Within r2SCAN, Cd1 F7 Tl1 Zr1 (Cmcm) is found to have a hole mass (along b) of 2.6 m_e, a hole mass (along a) of 8.3 m_e and a hole mass (along c) of 19 m_e.
KAgNiCl6 (P312) was studied in r²SCAN+U+rVV10, where its hole mass (in the ab plane) equals 4.4 m_e.
Within r2SCAN, Y8PtCu2 (C2/m) is found to have a mean Bader basin volume (Y) of 21.6 Å³, a mean Bader basin volume (Pt) of 44.1 Å³ and a mean Bader basin volume (Cu) of 35.3 Å³.
As2 Fr3 In1 (Ibam) was studied in r²SCAN+rVV10, where its field gradient Vzz (In) equals -1.75 ×10²¹ V/m², its field gradient's asymmetry (In) equals 0.50, its quadrupole coupling size (In) equals 32.7 MHz, its highest NQR line (In) equals 5.34 MHz, its field gradient Vzz (As) equals -16.0 ×10²¹ V/m² and its field gradient's asymmetry (As) equals 0.23.